DFT results

Crystal & Symmetry & Case & experiment & Method & Remark & Result \\
\hline
fcc Ir & Fm-3m & - & shear modulus 220.6 GPa, Young's modulus 517 GPa (fcc, 293 K, static), C11 580 GPa (single crystal, 300 K), C12 242 GPa (fcc, 298 K) & LDA & - & density of states at the Fermi level 0.890 states/eV per atom; Fermi-surface average of vF 8.256 10⁵ m/s; Hill shear modulus 251.9 GPa; VRH-averaged elastic modulus E 626.4 GPa; elastic stiffness constant C11 674.0 GPa; elastic stiffness constant C12 273.1 GPa \\
intermetallic LaYPt₄Ga₄ & P4mm, No. 99 & at 12 GPa & - & r²SCAN & doubtful & density of states at the Fermi level 0.510 states/eV per atom \\
ordered AlP₀.₅Sb₀.₅ & R3̄m, No. 166 & - & - & SCAN & - & density of states at the Fermi level 0.328 states/eV per atom \\
FeCo2Ni3 & C2/m & - & - & PBEsol & - & density of states at the Fermi level 1.051 states/eV per atom; degree of spin polarisation around EF -72.32 %; maximum spin magnetic moment on a single atom 2.642 μ_B \\
intermetallic Mn₆IrPt & P6̄m2, No. 187 & +1% biaxial strain in the (0001) plane & - & r²SCAN & - & density of states at the Fermi level 0.843 states/eV per atom \\
L12 PdCu3 & Pm-3m & - & - & PBE & doubtful & density of states at the Fermi level 0.454 states/eV per atom; Fermi-surface average of vF 6.046 10⁵ m/s \\
Nb₂S₅ (niobium sulfide) & Cmmm, No. 65 & - & - & PBEsol & - & density of states at the Fermi level 0.635 states/eV per atom \\
La₂RuAlO₆ (lanthanum ruthenium aluminum oxide) & P4/mmm, No. 123 & - & - & RPBE & - & density of states at the Fermi level 0.376 states/eV per atom \\
Ti6BSi2 & P-62m & +4.5% shear strain between [1-100] and [0001] & - & PW91 & - & density of states at the Fermi level 0.622 states/eV per atom \\
MoReS4 & P-6m2 & - & - & PBE & - & density of states at the Fermi level 0.928 states/eV per atom \\
La2NiZnS6 & R-3 & at 4 GPa & - & BLYP & - & density of states at the Fermi level 0.403 states/eV per atom \\
intermetallic Sn₅Ga₃ & R3̄m, No. 166 & - & - & LDA & - & density of states at the Fermi level 0.424 states/eV per atom \\
D03 W₃Ta & - & - & - & PBEsol & - & density of states at the Fermi level 0.414 states/eV per atom; Fermi-surface average of vF 7.346 10⁵ m/s \\
ThCr2Si2-type BaPd2As2 & I4/mmm & on the lattice of BaNi2As2 & - & PBEsol & - & density of states at the Fermi level 0.862 states/eV per atom \\
ZrVC₂ (zirconium vanadium carbide) & P4/mmm, No. 123 & +1.5% biaxial strain in the (001) plane & - & PBEsol & - & density of states at the Fermi level 0.481 states/eV per atom; Fermi-surface average of vF 3.991 10⁵ m/s; elastic strain energy 8.300 meV per atom; average in-plane stress (tensile positive) 8.350 GPa \\
intermetallic FeIr₃Sn₄ & R3, No. 146 & - & - & PBEsol & not the ground state & density of states at the Fermi level 0.618 states/eV per atom; degree of spin polarisation around EF -68.49 %; maximum spin magnetic moment on a single atom 1.667 μ_B \\
Ge2Sn3Si3 & R3m & at 2 GPa & - & PBE+D3(BJ) & - & density of states at the Fermi level 0.028 states/eV per atom \\
HfVSi₂ (hafnium vanadium silicide) & Cmmm, No. 65 & on the lattice of TiVSi2 & - & rVV10 & - & density of states at the Fermi level 0.451 states/eV per atom; Fermi-surface average of vF 4.227 10⁵ m/s \\
In₂CdGeO₄ & P3̄m1, No. 164 & on the lattice of CdIn2SnO4 & - & r²SCAN+rVV10 & - & density of states at the Fermi level 0.169 states/eV per atom \\
Ba2SbVO6 & Pm & - & - & PBEsol & - & density of states at the Fermi level 0.195 states/eV per atom; degree of spin polarisation around EF 73.81 % \\
Bi₂TiAlO₆ (bismuth titanium aluminum oxide) & P4/mmm, No. 123 & - & - & PBE & - & density of states at the Fermi level 0.308 states/eV per atom \\
WVS2Te2 & P3m1 & - & - & r²SCAN+rVV10 & - & density of states at the Fermi level 0.123 states/eV per atom; degree of spin polarisation around EF 87.18 %; maximum spin magnetic moment on a single atom 1.139 μ_B \\
intermetallic ZrTa & Cmmm, No. 65 & - & - & LDA+SOC & - & density of states at the Fermi level 1.701 states/eV per atom; Fermi-surface average of vF 4.309 10⁵ m/s \\
intermetallic Li₂PdIn & F4̄3m, No. 216 & +2% uniaxial strain along [111], other dimensions held & - & PBE & - & density of states at the Fermi level 0.389 states/eV per atom; Fermi-surface average of vF 8.590 10⁵ m/s; elastic strain energy 1.832 meV per atom; longitudinal stress in uniaxial tension (+) or compression (−) 2.051 GPa \\